Computed values

compound & space group & system & theory & result \\
\hline
Ir2PtNi & I-4m2, no. 119 & +1.5% biaxial strain in (001), no Poisson relaxation & rMS-RPBEl & near-Fermi-level density of states (DOS, window half-width ≈ 0.2 eV) 1.189 states/eV per atom; average electron speed at the Fermi level 3.321 10⁵ m/s; strain energy 13.20 meV/atom; avg. in-plane stress (+ = tension) 10.00 GPa \\
Hf2MoIn & P4/mmm & at 4 GPa & DFT (PBEsol) & near-Fermi-level density of states (DOS, window half-width ≈ 0.2 eV) 0.551 states/eV per atom; average electron speed at the Fermi level 4.350 10⁵ m/s \\
BaAs2InS4 & I222, no. 23 & - & mBEEF & near-Fermi-level density of states (DOS, window half-width ≈ 0.2 eV) 0.212 states/eV per atom \\
ScHf3Zr2 & P-62m, no. 189 & - & r2SCAN+SOC & near-Fermi-level density of states (DOS, window half-width ≈ 0.2 eV) 0.639 states/eV per atom \\